PBEsol run on NbRhSb (F-43m) (remark: without LO-TO splitting) finished: highest-frequency Γ mode without LO–TO splitting = 215 1/cm